Calculated properties

| Formula | Space group | experiment | Method | Result |
|---|---|---|---|---|
| rhombohedral TlLi$_{3}$Cl$_{6}$ | R3 | - | r2SCAN shifted to the HSE06 gap | refractive index at long wavelengths 1.88; electronic permittivity 3.52; refractive index at 589 nm 1.94; birefringence at long wavelengths 0.006; birefringence at 589 nm 0.004; Abbe number 17 |
| AgMnCl3 | R-3 | - | r2SCAN+U shifted to the HSE06 gap | refractive index at long wavelengths 1.89; electronic permittivity 3.56; refractive index at 589 nm 1.92; birefringence at long wavelengths 0.010; birefringence at 589 nm 0.010; Abbe number 33 |
| Sr6AsP2N | P21/c | - | r2SCAN+rVV10 shifted to the HSE06 gap | refractive index at long wavelengths 2.65; electronic permittivity 7.03; refractive index at 589 nm 3.25; birefringence at long wavelengths 0.066; birefringence at 589 nm 0.344; onset of direct absorption at 1 per μm 1.61 eV |
| Li2CdPuCl8 | P2/m | - | r2SCAN+rVV10 shifted to the HSE06 gap | refractive index at long wavelengths 1.89; electronic permittivity 3.56; refractive index at 589 nm 2.01; birefringence at long wavelengths 0.107; birefringence at 589 nm 0.218; onset of direct absorption at 1 per μm 2.28 eV |
| SrPuCl4 | C2/c | - | r2SCAN+rVV10 shifted to the HSE06 gap | refractive index at long wavelengths 2.01; electronic permittivity 4.02; refractive index at 589 nm 2.20; birefringence at long wavelengths 0.372; birefringence at 589 nm 0.751; onset of direct absorption at 1 per μm 1.67 eV |
| C12H13Br2N3Pd | P-1 | - | r2SCAN+rVV10 shifted to the HSE06 gap | refractive index at long wavelengths 1.86; electronic permittivity 3.46; refractive index at 589 nm 1.92; birefringence at long wavelengths 0.350; birefringence at 589 nm 0.397; Abbe number 20 |
| tetragonal VNa$_{4}$S$_{4}$ | I$\bar{4}$2m | - | r2SCAN+rVV10 shifted to the HSE06 gap | refractive index at long wavelengths 1.92; electronic permittivity 3.70; refractive index at 589 nm 2.04; birefringence at long wavelengths 0.026; birefringence at 589 nm 0.057; onset of direct absorption at 1 per μm 2.85 eV |
| Ba2CdSe3 | Pnma | - | r2SCAN+rVV10 shifted to the HSE06 gap | refractive index at long wavelengths 2.38; electronic permittivity 5.64; refractive index at 589 nm 2.54; birefringence at long wavelengths 0.025; birefringence at 589 nm 0.031; onset of direct absorption at 1 per μm 2.67 eV |
| cubic NpCs$_{2}$Br$_{6}$ | Fm$\bar{3}$m | - | r2SCAN+rVV10 shifted to the HSE06 gap | refractive index at long wavelengths 1.82; electronic permittivity 3.30; refractive index at 589 nm 1.86; Abbe number 26; onset of direct absorption at 1 per μm 3.41 eV; calculated onset above band gap 0.17 eV |
| monoclinic C$_{14}$H$_{12}$BF$_{2}$NO$_{2}$ | Cc | - | r2SCAN+rVV10 shifted to the HSE06 gap | refractive index at long wavelengths 1.85; electronic permittivity 3.42; refractive index at 589 nm 2.01; birefringence at long wavelengths 0.637; birefringence at 589 nm 0.928; onset of direct absorption at 1 per μm 2.94 eV |
| orthorhombic ordered Hg$_{0.5}$Zn$_{0.5}$Te | Pmn2$_{1}$ | - | r2SCAN+rVV10 shifted to the HSE06 gap | refractive index at long wavelengths 3.02; electronic permittivity 9.14; refractive index at 589 nm 3.35; birefringence at long wavelengths 0.076; birefringence at 589 nm 0.121; onset of direct absorption at 1 per μm 1.10 eV |
| (NH4)3(HSO4)(SO4) | C2 | (NH4)3(HSO4)(SO4) (letovicite, C2/c): refractive index 1.526 (single crystal, at 589 nm, single listed index) | r2SCAN+rVV10 shifted to the HSE06 gap | refractive index at long wavelengths 1.54; electronic permittivity 2.36; refractive index at 589 nm 1.54; birefringence at long wavelengths 0.016; birefringence at 589 nm 0.016; Abbe number 86 |
| plumboselite (Pb$_{3}$O$_{5}$Se) | Cmc2$_{1}$ | - | r2SCAN+rVV10 shifted to the HSE06 gap | refractive index at long wavelengths 2.24; electronic permittivity 5.00; refractive index at 589 nm 2.33; birefringence at long wavelengths 0.068; birefringence at 589 nm 0.075; Abbe number 17 |
| monoclinic CdCa$_{2}$O$_{2}$Cl$_{2}$ | C2/m | - | r2SCAN shifted to the HSE06 gap | refractive index at long wavelengths 1.80; electronic permittivity 3.23; refractive index at 589 nm 1.83; birefringence at long wavelengths 0.016; birefringence at 589 nm 0.019; Abbe number 37 |
| monoclinic NpI$_{2}$Br | C2/m | - | r2SCAN+rVV10 shifted to the HSE06 gap | refractive index at long wavelengths 2.06; electronic permittivity 4.24; refractive index at 589 nm 2.18; birefringence at long wavelengths 0.173; birefringence at 589 nm 0.299; onset of direct absorption at 1 per μm 2.65 eV |
| Cu2V2O7 | P-1 | Cu2V2O7 (β, C2/c): refractive index 2.055 (at 589 nm) | r2SCAN shifted to the HSE06 gap | refractive index at long wavelengths 2.17; electronic permittivity 4.71; refractive index at 589 nm 2.26; birefringence at long wavelengths 0.175; birefringence at 589 nm 0.202; Abbe number 18 |
| tetragonal ZrHf$_{2}$GeO$_{8}$ | I$\bar{4}$2m | - | r2SCAN shifted to the HSE06 gap | refractive index at long wavelengths 2.06; electronic permittivity 4.24; refractive index at 589 nm 2.09; birefringence at long wavelengths 0.058; birefringence at 589 nm 0.062; Abbe number 49 |
| RbUTaO6 | Imma | - | r2SCAN shifted to the HSE06 gap | refractive index at long wavelengths 1.98; electronic permittivity 3.91; refractive index at 589 nm 2.04; birefringence at long wavelengths 0.025; birefringence at 589 nm 0.028; Abbe number 22 |
| beta-BaZrP$_{2}$O$_{8}$ | - | - | r2SCAN shifted to the HSE06 gap | refractive index at long wavelengths 1.68; electronic permittivity 2.82; refractive index at 589 nm 1.70; birefringence at long wavelengths 0.029; birefringence at 589 nm 0.029; Abbe number 50 |
| LiSrTeI | R-3m | - | r2SCAN+rVV10 shifted to the HSE06 gap | refractive index at long wavelengths 2.08; electronic permittivity 4.32; refractive index at 589 nm 2.17; birefringence at long wavelengths 0.006; birefringence at 589 nm 0.010; Abbe number 16 |
| rhombohedral C$_{3}$H$_{9}$AlO$_{9}$ | R$\bar{3}$ | - | r2SCAN+rVV10 shifted to the HSE06 gap | refractive index at long wavelengths 1.48; electronic permittivity 2.18; refractive index at 589 nm 1.49; birefringence at long wavelengths 0.001; birefringence at 589 nm 0.001; Abbe number 66 |
| orthorhombic Cs$_{2}$C$_{3}$HO$_{3}$N$_{3}$·2H$_{2}$O | Imm2 | - | r2SCAN shifted to the HSE06 gap | refractive index at long wavelengths 1.60; electronic permittivity 2.57; refractive index at 589 nm 1.62; birefringence at long wavelengths 0.190; birefringence at 589 nm 0.207; Abbe number 46 |
| monoclinic BeLuTlF$_{6}$ | P2$_{1}$/m | - | r2SCAN shifted to the HSE06 gap+SOC | refractive index at long wavelengths 1.65; electronic permittivity 2.73; refractive index at 589 nm 1.67; birefringence at long wavelengths 0.017; birefringence at 589 nm 0.018; Abbe number 47 |
| Na2FeU2(C2O4)6·4H2O | P-1 | - | r2SCAN+U shifted to the HSE06 gap | refractive index at long wavelengths 1.70; electronic permittivity 2.89; refractive index at 589 nm 1.74; birefringence at long wavelengths 0.080; birefringence at 589 nm 0.095; onset of direct absorption at 1 per μm 2.98 eV |